Simulation summary

tetragonal Mg4Ag3 intermetallic (I4/mmm), (100) surface plane, 6.6 Å thin film
functional: GGA-PBEsol
surface energy: 1.08 J/m²

wolframite InTaO4 (P2/c), Mo substituting for Ta, 1 in 4
functional: GGA-PBEsol
net spin moment of the cell: 1 μB
largest spin moment on one atom: 0.495 μB

tetragonal strontium magnesium platinum silicide SrMg2PtSi (I4mm), (100) surface plane, 4.4 Å thin film
functional: r²SCAN
mean distance to the nearest neighbour: 2.574 Å
distance between the film's outermost nuclei: 3.324 Å
shortest distance between two atoms: 2.299 Å

cubic ordered FeCo2Si0.75Ge0.25 (Pm-3m)
functional: GGA-PBEsol
formation energy: -0.35 eV per atom

tetragonal ordered In0.875Al0.125As (I-4m2), As_In^{×} (site 3 of 3), 32 atoms per supercell
functional: WC
calculated gap between filled and empty levels: 0.000 eV

monoclinic ordered InTe0.125S0.25Se0.625 (Pm), free-standing 2D crystal, layer count 2
functional: r2SCAN+D4
cleavage energy: 0.22 J/m²

orthorhombic Co2PtCu5 intermetallic (Cmmm), C_i^{×}, 32-atom supercell, referenced to the pure elements
functional: HSE
remark: doubtful: it includes the strain energy of another functional's geometry
formation energy: 2.33 eV

trigonal magnesium vanadium iodide Mg2VI6 (P-31m)
functional: HSE06+D3(BJ)
calculated widest gap near the Fermi level: 3.847 eV
calculated gap between filled and empty levels: 3.847 eV
largest spin moment on one atom: 2.805 μB